Crystal; Symmetry; System; Functional; Remark; Result
monoclinic iridium nickel silicide (IrNi3Si4); Pm; -; WC; -; density of states within about 0.2 eV of the Fermi level 0.269 states/eV per atom
BaTiO2S; P4/mmm; -; PBE+U; without LO-TO splitting; highest zone-center phonon 361 cm⁻¹
PbTiO2S; Amm2; at 8 GPa; DFT-PBE; -; computed smallest direct gap 1.021 eV
tetragonal germanium ditelluride; P4_2/nmc; -; PBE+D3; -; volume 31.9 Å³ per atom
trigonal HfZr3SSe7; P3m1; -; PBE+D3(BJ); -; "lattice constant a 3.719 Å; lattice constant c 24.05 Å; density 5.979 g/cm³; mean distance to the nearest neighbour 2.659 Å"
SnSi4Ge5; R3m; -1.5% biaxial strain in the (0001) plane; DFT-PBEsol; -; volume 22.1 Å³ per atom
tetragonal Co-Ru-Cu compound CoRuCu; I4mm; -; MACE-MPA-0 (machine-learned potential); -; lowest optical phonon at the zone centre (negative if imaginary) 131.3 cm⁻¹
orthorhombic Ni8Ge3Si; Pmm2; -; AM05; -; density of states within about 0.4 eV of the Fermi level 0.557 states/eV per atom
Ba2ZrPbO6; P4/mmm; -2% uniaxial strain along [110]; DFT-PBEsol; -; "energy relative to the unstrained cell 4.050 meV/atom; uniaxial stress, positive in tension -4.123 GPa"
GaAlNAs; P3m1; -2% biaxial strain in the (0001) plane; DFT-PBEsol; -; "density of states within about 0.2 eV of the Fermi level 0.153 states/eV per atom; energy relative to the unstrained cell 8.035 meV/atom; mean in-plane stress, positive in tension -4.017 GPa"
W3Mo2; Fmmm; -3.6% biaxial strain in the (100) plane; PET-OMAD-S (machine-learned potential); -; "energy relative to the unstrained cell 60.69 meV/atom; mean in-plane stress, positive in tension -18.43 GPa"
YScIn2N4; Cm; +3% shear strain between [001] and [010]; vdW-DF-cx; -; electron effective mass 0.15 electron masses